DFT results

GaCuBa2S4 in P21/m / r²SCAN / VB1–VB2 splitting: 0.07 eV
ZnBa2Se2F2 in P-4m2 / r²SCAN / VB1–VB2 splitting: 0.00 eV
ZrMo2O8 (zirconium molybdate) in C2/m / r2SCAN+rVV10 / VB1–VB2 splitting: 0.17 eV
Hf2Se3S in P-3m1 / r2SCAN+rVV10 / VB1–VB2 splitting: 0.00 eV
C20H8Cl2N4O4 in P21/c / r2SCAN+rVV10 / VB1–VB2 splitting: 0.00 eV
BaGa2O4 (barium gallate) in Cc / r²SCAN / VB1–VB2 splitting: 0.01 eV
CuLaSrSeS2 in Cmcm / r2SCAN+rVV10 / VB1–VB2 splitting: 0.00 eV
CeMgI6 in P-31m / r2SCAN+rVV10 / VB1–VB2 splitting: 0.43 eV